Calculated properties

According to r2SCAN meta-GGA, He diffusing interstitially in hafnium nitride [Fm-3m, No. 225] (rate-limiting transition state for 3D diffusion, He with 2 Hf and 2 N neighbors) has an energy ħω of the lower of the two He modes transverse to the diffusion path (frozen lattice) of 119 meV and a vibrational quantum of He for the higher of two modes orthogonal to the reaction coordinate (rigid host) of 130 meV.